{"compound": "Ti3Mo3PtAl", "space_group": "R3", "method": "PET-MAD-S 1.6 (machine-learned potential)", "E_form [eV/atom]": -0.43}